{"compound": "CsMgZn3As3", "space_group": "Pmm2", "system": "on the lattice of CsCdZn3As3", "method": "HSE06", "calculated smallest direct gap [eV]": 0.954, "median energy of the optical transitions [eV]": 4.406}
{"compound": "calcium rhodium fluoride CaRhF6", "space_group": "R-3, no. 148", "method": "LDA", "net magnetic moment [μB/atom]": 0.12}